Simulation summary

According to r²SCAN, CdSmCsS3 in Cmcm has a formation energy of -1.68 eV per atom. According to r²SCAN+rVV10, Sn4Mg4Ca3 in Immm has a formation energy of -0.57 eV per atom. At the r²SCAN level, La2NiN3 in Immm shows a formation energy of -1.02 eV per atom. At the r²SCAN level, ZrGeSb in P4/nmm shows a formation energy of -0.65 eV per atom. At the r²SCAN+rVV10 level, TiHf2O6 in P42/mnm shows a formation energy of -3.65 eV per atom. At the r²SCAN level, Mg4ZnSe5 in P21 shows a formation energy of -1.34 eV per atom. At the r²SCAN level, Be2Pt in Fddd shows a formation energy of -0.66 eV per atom. According to r²SCAN, Al2NbTi3 in P-3m1 has a formation energy of -0.36 eV per atom. According to r²SCAN, FeMn2B2 in P4/mbm has a formation energy of -0.34 eV per atom. According to HSE, Cd2CuBSe4 in I-4 has a formation energy of -0.46 eV per atom. At the r²SCAN level, V2CrS4 in C2/m shows a formation energy of -1.21 eV per atom. According to r²SCAN, Pd2AsTe in P-6m2 has a formation energy of -0.29 eV per atom. At the r²SCANh level, TaLi7O6 in R3 shows a formation energy of -2.39 eV per atom. At the r²SCAN level, Hf6C5 in C2/m shows a formation energy of -1.04 eV per atom. At the HSE level, ordered CdTe0.125Se0.875 in F-43m shows a formation energy of -0.73 eV per atom. According to r²SCAN, Fe4GaAl3 in P4/mmm has a formation energy of -0.22 eV per atom. According to r²SCAN, Al8CoZr2 in P4/mmm has a formation energy of -0.50 eV per atom. According to HSE, sphalerite-type cadmium selenide has a formation energy of -0.76 eV per atom. In the lab, CdSe (wurtzite, P63mc) shows a formation enthalpy of -34.6 kcal/mol (298 K). According to r²SCAN+U+rVV10, chromium(II,III) fluoride in C2/c has a formation energy of -2.88 eV per atom. At the r²SCAN+U level, Li8CoO6 in P63cm shows a formation energy of -1.87 eV per atom. At the r²SCAN level, Er2GeO5 in P21/c shows a formation energy of -3.23 eV per atom. According to HSE, Mg2BiN in R-3m has a formation energy of -0.55 eV per atom. At the r²SCAN level, Cu4PdTb in F-43m shows a formation energy of -0.37 eV per atom. According to r²SCAN, CdRhSr in P21/c has a formation energy of -0.34 eV per atom.